Q: What does GAM give for ScAl3S4F4 [P3m1] (on the lattice of Al3GaS4F4) (remark: doubtful)?
A: The electron effective mass m* is 1.31 m_e.

Task: estimate the HSE06+D3(BJ) result for C6H16Al2Cl4N2 [P-1] (under 1 GPa pressure).
Answer: electron effective mass m* 0.90 m_e

Task: estimate the DFT (PBEsol) result for UNi4Sn [F-43m].
Answer: heat of formation -0.2 eV per atom

Task: estimate the HSE06 hybrid DFT result for CdCoO2 [P4/mmm] (remark: doubtful: it includes the strain energy of another functional's geometry).
Answer: heat of formation -1.1 eV per atom

Task: estimate the r2SCAN meta-GGA result for MnAlSn [P4/nmm].
Answer: near-Fermi-level density of states (DOS, window half-width ≈ 0.2 eV) 0.429 states/eV per atom, spin polarisation near the Fermi level 15.39 % and maximum atom-resolved spin moment 2.657 Bohr magnetons

Task: estimate the HSE12 result for FeSn5 [I4/mcm].
Answer: calculated bandgap energy 0.0 eV

Q: What does optB88-vdW give for Nb6InGa [Pm-3] (uniaxially strained by -1.2% along [111]) (remark: doubtful: the cells may differ in a second way, such as a distortion that only some of them made, so their differences needn't come from the stated change)?
A: The near-Fermi-level density of states (DOS, window half-width ≈ 0.2 eV) is 1.381 states/eV per atom.

Task: estimate the TM result for NbZrTi2O8 [P422].
Answer: magnetic moment per atom 0.1 μB/atom

Task: estimate the DFT (PBEsol) result for MnCoPtAl [F-43m] (under biaxial strain of +0.5% in the (110) plane).
Answer: magnetic moment per atom 1.2 μB/atom

Task: estimate the WC result for tetragonal YNbO4 [I41/a].
Answer: calculated bandgap energy 3.9 eV
In the lab, YNbO4 (C2/c) shows a band gap of 4.1 eV.

Task: estimate the TM result for CaLaIrZn [Amm2] (uniaxially strained by -0.75% along [001]).
Answer: calculated bandgap energy 0.0 eV

Q: What does PBEsol+DMFT give for SrRhO3 [Imma]?
A: The maximum long-time d-shell magnetic moment in the paramagnetic phase is 0.516 Bohr magnetons, the largest instantaneous d-shell magnetic moment is 1.407 Bohr magnetons and the quasi-particle mass in units of the bare band mass is 1.543.

Q: What does r2SCAN meta-GGA give for Mn6Fe3Co2Ni [Cm] (Cm site ordering, fraction of unlike pairs = 33%)?
A: The near-Fermi-level density of states (DOS, window half-width ≈ 0.4 eV) is 1.270 states/eV per atom and the configurational energy relative to the ordered Cm structure containing 67% unlike pairs is -0.305 meV per atom.

Q: What does DFT-LDA give for CsCl-type strontium sulfide (under 4.5 GPa pressure)?
A: The orientationally averaged effective hole mass (harmonic average) is 0.387 m_e.

Task: estimate the DFT (PBEsol) result for CrCo3Sb4 [P-3m1] (up-up-down spin configuration).
Answer: average nearest-neighbor distance 2.557 Å

Q: What does DFT (PBEsol) give for γ-manganese sulfide (remark: not the ground state)?
A: The near-Fermi-level density of states (DOS, window half-width ≈ 0.2 eV) is 0.473 states/eV per atom, the average Fermi velocity is 1.806 10⁵ m/s, the spin polarisation near the Fermi level is -48.98 %, the maximum atom-resolved spin moment is 4.283 Bohr magnetons, the E_MAE (easy axis > 0) is -0.009 meV per atom and the magnetocrystalline anisotropy constant K (K > 0 for an easy axis) is -0.064 MJ/m³.
In the lab, MnS (P63mc) shows an ordered moment of 5 μB (wurtzite, for Mn).